Simulation summary

Crystal; Symmetry; System; Theory; Density of states within about 0.2 eV of the Fermi energy [states/eV per atom]
monoclinic Nb2O2F3 (001) surface; C2/c, monoclinic; slab thickness = 5.4 Å; r2SCAN; 0.345